Calculated properties

- Ba4Ir2O12Ti [#166]: r²SCAN (remark: the magnetic order is undecided) net moment 0.00 μB/atom
- MgPdBi2 [P3m1]: r2SCAN+rVV10 net moment 0.00 μB/atom
- Mn3Se5Si [#12]: r2SCAN+rVV10 (remark: the magnetic order is undecided) net moment 0.44 μB/atom
- MnS2 [#11]: vdW-DF3-opt2 net moment 0.00 μB/atom
- MoN4W [#1]: r²SCAN net moment 0.00 μB/atom
- Ba2GeO3 [#62]: r²SCAN net moment 0.00 μB/atom
- Cr2NiO6Zr [#7]: r2SCAN+U net moment 0.40 μB/atom
- As4CrMg5 [#164]: r2SCAN+rVV10 (remark: the magnetic order is undecided) net moment 0.04 μB/atom
- Ag2O3 [#43]: r²SCAN net moment 0.00 μB/atom
- Co3RhSi2 [P-62m]: r²SCAN net moment 0.52 μB/atom
- NdO6RbTa2 [#51]: r2SCAN+rVV10 (remark: 4f moments left out) net moment 0.00 μB/atom
- CoNaO2 [#33]: HSE net moment 0.00 μB/atom
- Al5Co4LiMn5N20P5 [#82]: r²SCAN net moment 0.30 μB/atom
- AlHTe [#4]: r2SCAN+rVV10 net moment 0.00 μB/atom
- CaMgO5Rh2 [#62]: r²SCAN net moment 0.00 μB/atom
- AgSb2TaTe6 [#8]: r2SCAN+rVV10 net moment 0.00 μB/atom
- HfLaO6Ta [#14]: r2SCAN+rVV10 net moment 0.00 μB/atom
- Be4MgSe5 [#9]: r2SCAN+rVV10 net moment 0.00 μB/atom
- Al6Co5Mn [#65]: r²SCAN net moment 0.14 μB/atom
- Cs5LuNi4O10 [#82]: r²SCAN net moment 0.00 μB/atom
- Hf3MnTe4 [#164]: r2SCAN+rVV10 (remark: the magnetic order is undecided) net moment 0.00 μB/atom
- Li4Nb4WMo4B27 [P31m]: r²SCAN net moment 0.00 μB/atom
- Be3FeH4 [#215]: GGA-PBEsol net moment 0.00 μB/atom
- YMo4N5 [P2/c]: r²SCAN net moment 0.00 μB/atom
- MgSc2S4 [Cmmm]: r²SCAN net moment 0.00 μB/atom
- magnesioferrite (Fe2MgO4): r2SCAN+U net moment 0.00 μB/atom; vs experiment: saturation moment per atom 0.157 μB (spinel, extrapolated to 0 K)
- CoNi3 [#51]: r²SCAN net moment 1.01 μB/atom; vs experiment: Co0.25Ni0.75 (alloy, Fm-3m): saturation moment per atom 0.89 μB
- Br6Cs2Sb [#225]: HSEsol net moment 0.00 μB/atom
- CaSi2Sr4 [#62]: r²SCAN (remark: the magnetic order is undecided) net moment 0.10 μB/atom
- Sb3Si2 [#11]: r2SCAN+rVV10 net moment 0.00 μB/atom
- AsOYZn [#129]: HSE net moment 0.00 μB/atom
- Cu9Ge [#5]: r²SCAN net moment 0.00 μB/atom